First-principles data

| Compound | Space group | Case | Method | Calculated bandgap energy [eV] |
|---|---|---|---|---|
| K3VO4(100) surface | I-42m, No. 121 | 13.9 Å thick film | r2SCAN | 3.55 |